Computed values

Li₃As (space group P6₃/mmc), (0001) surface, d_slab = 15.6 Å; PET-MAD-S 1.6+D3(BJ) (machine-learned potential); surface energy: 0.70 J/m2
Ir₈Nb (space group I4/mmm), (110) surface, d_slab = 17.4 Å; HISS (remark: doubtful: it includes the strain energy of another functional's geometry); surface energy: 3.40 J/m2
RhCoF₆ (space group R-3), (11-20) surface, d_slab = 7.4 Å; r2SCAN+rVV10 (remark: doubtful: the reference from which the result counts may be unsound); surface energy: 1.00 J/m2
Ruddlesden–Popper NiK₂F₄, (001) surface, d_slab = 13.0 Å; r²SCAN (remark: not the ground state); surface energy: 0.22 J/m2
AlTi₂ (space group P6₃/mmc), (10-10) surface, d_slab = 15.6 Å; MEAM (force field); surface energy: 1.78 J/m2
SrBaGe₃ (space group Cmcm), (001) surface, d_slab = 6.3 Å; rev-vdW-DF2 (remark: doubtful: it includes the strain energy of another functional's geometry); surface energy: 0.65 J/m2
ordered Hg₀.₆Zn₀.₄Te (space group Imm2), (100) surface, d_slab = 6.7 Å; GGA-PBEsol; surface energy: 0.25 J/m2
PtZrGe (space group Pnma), (001) surface, d_slab = 11.5 Å; HSEsol (remark: doubtful: it includes the strain energy of another functional's geometry); surface energy: 2.60 J/m2
Ca5Pt2 (space group C2/c), (001) surface, 3.7 Å film; GGA-PBEsol; surface energy: 0.73 J/m2
MoCsO₃ (space group P2₁/m), (001) surface, d_slab = 14.2 Å; GGA-PBEsol; surface energy: 0.09 J/m2
FrICl₂ (space group R-3m), (10-10) surface, d_slab = 10.9 Å; HSE; surface energy: 0.08 J/m2
BaMg2Ge2 (space group I4/mmm), (100) surface, 4.6 Å film; rVV10; surface energy: 0.82 J/m2
TaTlRa₂O₆ (space group Fm-3m), (110) surface, d_slab = 6.0 Å; r2SCAN+D3(BJ) (remark: doubtful: it includes the strain energy of another functional's geometry); surface energy: 1.29 J/m2
ZnNi₂Sc₂ (space group Immm), (010) surface, d_slab = 7.7 Å; GGA-PBEsol; surface energy: 1.93 J/m2
Sc3As2S (space group Immm), (010) surface, 10.7 Å film; mBEEF (remark: doubtful: it includes the strain energy of another functional's geometry); surface energy: 0.58 J/m2
Ti4WCo3 (space group P4/mmm), (110) surface, 8.5 Å film; r2SCAN+rVV10; surface energy: 2.50 J/m2
BiKTe₂ (space group R-3m), (11-20) surface, d_slab = 9.0 Å; GGA-PBEsol; surface energy: 0.32 J/m2
InPd₂Pu₂ (space group P4/mbm), (101) surface, d_slab = 3.5 Å; GGA-PBEsol (remark: not the ground state); surface energy: 1.29 J/m2
MgRu2Al3 (space group P4/mmm), (110) surface, 8.7 Å film; DFT-LDA (remark: doubtful: it includes the strain energy of another functional's geometry); surface energy: 1.95 J/m2
CoZrBC (space group P4/nmm), (100) surface, d_slab = 10.1 Å; optB86b-vdW (remark: doubtful: it includes the strain energy of another functional's geometry); surface energy: 3.19 J/m2
FeYF₆ (space group Fm-3m), (001) surface, d_slab = 12.3 Å; r²SCAN; surface energy: 0.65 J/m2
Z-phase CrNbN, (110) surface, d_slab = 8.5 Å; optB88-vdW (remark: doubtful: it includes the strain energy of another functional's geometry); surface energy: 2.27 J/m2
CuNiZrSi₂ (space group I-4m2), (100) surface, d_slab = 5.6 Å; SCAN+rVV10 (remark: doubtful: it includes the strain energy of another functional's geometry); surface energy: 2.50 J/m2
LiKO (space group Cmce), (001) surface, d_slab = 12.8 Å; r2SCAN+D4; surface energy: 0.99 J/m2
ZnGeN2 (space group R3m), (11-20) surface, 8.0 Å film; GGA-PBEsol; surface energy: 1.36 J/m2
BaRh4Sn6 (space group I-42m), (001) surface, 4.8 Å film; GGA-PBEsol; surface energy: 1.12 J/m2
ordered PtGe₀.₅Si₀.₅ (space group Pmma), (100) surface, d_slab = 9.8 Å; r2SCAN+rVV10 (remark: doubtful: it includes the strain energy of another functional's geometry); surface energy: 0.89 J/m2
SnTa₂O₆ (space group C2/m), (010) surface, d_slab = 5.8 Å; GGA-PBEsol; surface energy: 0.83 J/m2
Nb₃ZrN₄ (space group P-6m2), (11-20) surface, d_slab = 6.0 Å; r²SCAN; surface energy: 2.62 J/m2
Pb3S2Se (space group Immm), (001) surface, 12.7 Å film; GGA-PBEsol; surface energy: 0.42 J/m2
Al₃Ni₂Nb (space group P4/mmm), (110) surface, d_slab = 8.1 Å; HSE (remark: doubtful: it includes the strain energy of another functional's geometry); surface energy: 1.91 J/m2
InPtMg (space group I4mm), (110) surface, d_slab = 14.7 Å; HSE (remark: doubtful: it includes the strain energy of another functional's geometry); surface energy: 0.80 J/m2